MnCo2Al intermetallic [Fm-3m, No. 225] / DFT (r2SCAN) / N(E) within ~0.4 eV of E_F 0.690 states/eV per atom / spin polarization around the Fermi energy 32.32 % / highest spin moment of any atom 2.903 Bohr magnetons
Ca2Au3Bi intermetallic [P6/mmm, No. 191], Sc_Ca (next to 12 Au and 2 Ca), 1/12 substitution / r2SCAN+D3(BJ) (remark: doubtful) / N(E) within ~0.4 eV of E_F 0.322 states/eV per atom
Sc7As2Te2 [Imm2, No. 44], V_Te^0 (8-fold site), periodic cell with 33 atoms / DFT (r2SCAN) (remark: doubtful: the average over energy may be far from the value at the Fermi level itself, and can even change the other way) / N(E) within ~0.4 eV of E_F 0.901 states/eV per atom
CuAgBiF8 (copper silver bismuth fluoride) [Cm, No. 8] / optB88-vdW / N(E) within ~0.4 eV of E_F 0.453 states/eV per atom / highest spin moment of any atom 0.000 Bohr magnetons
Pt2B (platinum boride) [P6_3/mmc, No. 194] / WC / N(E) within ~0.4 eV of E_F 0.506 states/eV per atom
SrMgAu2Ge2 (strontium magnesium gold germanide) [C2/m, No. 12], Cu_Au, 1/8 substitution / vdW-DF2 / N(E) within ~0.4 eV of E_F 0.397 states/eV per atom
MoTa3S6Se2 [Imm2, No. 44], Bi_Ta (next to 4 S and 2 Se), 1/6 substitution / HSE06+D3(BJ) (remark: doubtful: the cells may differ in a second way, such as a distortion that only some of them made, so their differences needn't come from the stated change) / N(E) within ~0.4 eV of E_F 0.317 states/eV per atom
CaPdNi3B (calcium palladium nickel boride) [P6/mmm, No. 191], C_B, 1/6 substitution / DFT (PBEsol) / N(E) within ~0.4 eV of E_F 0.529 states/eV per atom
Sr7Ca3 [C2/m], Sc substituting for Sr (site 3 of 4), 14.3% Sc / rVV10 / N(E) within ~0.4 eV of E_F 1.566 states/eV per atom
SrMg4La intermetallic [F-43m, No. 216], Zn_Mg, 1/16 substitution / DFT (PBEsol) / N(E) within ~0.4 eV of E_F 0.829 states/eV per atom
LaPdCuZn intermetallic [R3m, No. 160], In_Zn, 1/8 substitution / hybrid DFT (HSE06) / N(E) within ~0.4 eV of E_F 0.491 states/eV per atom
MgRh4Zn2In intermetallic [P4/mmm, No. 123], Au_Mg, 1/4 substitution / r2SCAN+SOC / N(E) within ~0.4 eV of E_F 0.500 states/eV per atom
rocksalt ThGe / DFT (PBEsol) / N(E) within ~0.4 eV of E_F 0.396 states/eV per atom
La3Pt2In3 intermetallic [P-62m, No. 189] / DFT (r2SCAN) / N(E) within ~0.4 eV of E_F 0.588 states/eV per atom
ZrPtAl intermetallic [P-62c, No. 190], Zr_Pt^0 (next to 6 Al and 3 Zr), periodic cell with 36 atoms / DFT (PBEsol) (remark: doubtful: the average over energy may be far from the value at the Fermi level itself, and can even change the other way) / N(E) within ~0.4 eV of E_F 0.549 states/eV per atom
Mg2Th [Fd-3m], La substituting for Th, 1 in 8 / hybrid DFT (HSE06) / N(E) within ~0.4 eV of E_F 0.831 states/eV per atom
Co2AlSi2 [P-3m1], Pt substituting for Al, 1 in 6 / DFT (r2SCAN) / N(E) within ~0.4 eV of E_F 0.422 states/eV per atom
Ta3Nb2TiC6 (tantalum niobium titanium carbide) [P-1, No. 2], Ti_Ta^0 (site 2 of 2), periodic cell with 24 atoms / r2SCAN+SOC / N(E) within ~0.4 eV of E_F 0.327 states/eV per atom
YbNi5 [P6/mmm], Fe substituting for Ni (8-fold site), 1 in 30 / PBEsol+SOC (remark: 4f moments left out) / N(E) within ~0.4 eV of E_F 1.395 states/eV per atom / net μ_spin per cell 14.6 Bohr magnetons / highest spin moment of any atom 2.663 Bohr magnetons / maximum magnitude of the site-projected orbital moment 0.064 Bohr magnetons
SrAg4 intermetallic [I4/mmm, No. 139], V_Ag^0 (8-fold site), periodic cell with 25 atoms / DFT (PBEsol) / N(E) within ~0.4 eV of E_F 0.358 states/eV per atom
LaIrAl6 intermetallic [P4/mmm, No. 123] / DFT (PBEsol) / N(E) within ~0.4 eV of E_F 0.331 states/eV per atom
Y3ScAl4 intermetallic [P4/mmm, No. 123] / hybrid DFT (HSE06) / N(E) within ~0.4 eV of E_F 0.344 states/eV per atom
Sc6Ag5Cu intermetallic [Immm, No. 71], V_Sc^0 (next to 7 Ag, 1 Cu and 6 Sc), periodic cell with 24 atoms / hybrid DFT (HSE06) / N(E) within ~0.4 eV of E_F 0.635 states/eV per atom
RhAl3 [P42/mnm] / AM05 / N(E) within ~0.4 eV of E_F 0.225 states/eV per atom
Mo4VGeSi2 [C2/c, No. 15], Al_Ge, 1/4 substitution / r2SCAN+SOC / N(E) within ~0.4 eV of E_F 0.571 states/eV per atom
Sc2PdZn5 intermetallic [P2_1/m, No. 11], Hf_Sc (10-fold site), 1/8 substitution / hybrid DFT (HSE06) / N(E) within ~0.4 eV of E_F 0.357 states/eV per atom
PtPd4Cu3 intermetallic [Pmma, No. 51] / DFT (r2SCAN) / N(E) within ~0.4 eV of E_F 0.858 states/eV per atom
ZnAgAu2Sc2Mg2 [P-4m2, No. 115], Zn_Ag^0, periodic cell with 32 atoms / DFT (r2SCAN) / N(E) within ~0.4 eV of E_F 0.484 states/eV per atom
Ca3Rh8In intermetallic [Cm, No. 8], V_Ca^0 (next to 3 Ca, 1 In and 12 Rh), periodic cell with 36 atoms / rev-vdW-DF2 / N(E) within ~0.4 eV of E_F 1.125 states/eV per atom
Mg9La16Y2 intermetallic [C2/m, No. 12], dopants on nearby sites / BEEF-vdW / N(E) within ~0.4 eV of E_F 1.323 states/eV per atom
La2Pd6B (lanthanum palladium boride) [P-3m1, No. 164], Pd_La^0, periodic cell with 27 atoms / r2SCAN+SOC / N(E) within ~0.4 eV of E_F 0.315 states/eV per atom
LaPtSi2 (lanthanum platinum silicide) [Cmcm, No. 63], V_La^0, periodic cell with 32 atoms / DFT (PBEsol) / N(E) within ~0.4 eV of E_F 0.412 states/eV per atom